{"compound": "α-In2Se3-type Ga2S2Se QL, atomic order S-Ga-S-Ga-Se (bottom first)", "system": "the polar form is the one with its fourfold metal below, in a form with the polarity reversed, on its own relaxed lattice", "method": "r²SCAN+rVV10", "remark": "not checked against measurements", "energy measured from that of the polar configuration [meV per 5-atom cell]": 29.45}
{"compound": "an α-In2Se3-type monolayer of Al2S2Se (S-Al-S-Al-Se from the bottom)", "system": "the polar form is the one with its fourfold metal below, in the reversed form with its fourfold metal above, on the polar form's lattice", "method": "DFT (LDA)", "remark": "not checked against measurements", "energy measured from that of the polar configuration [meV per 5-atom cell]": 57.50, "electrostatic potential step ΔV (upper minus lower vacuum) [V]": 2.177}
{"compound": "α-In2Se3-type monolayer Al2SeTe2 (Te-Al-Se-Al-Te, bottom to top)", "system": "in a form with sixfold metals and the middle anion off-centre, on the polar form's lattice", "method": "DFT (LDA)", "remark": "not checked against measurements; the gap closes away from the polar form, so it's sensitive to the k-mesh", "energy measured from that of the polar configuration [meV per 5-atom cell]": 164.23}
{"compound": "an α-In2Se3-type monolayer of Ga2O3", "system": "lowest form kept from a search in a 3×1 cell, on the polar form's lattice, space group P1", "method": "r²SCAN+rVV10", "remark": "not checked against measurements; only roughly relaxed, and may have returned to the polar or another known form", "energy measured from that of the polar configuration [meV per 5-atom cell]": 1.00, "magnitude of the electrostatic potential drop across it [V]": 0.07, "height difference h between the uppermost and lowermost atomic planes [angstrom]": 4.38}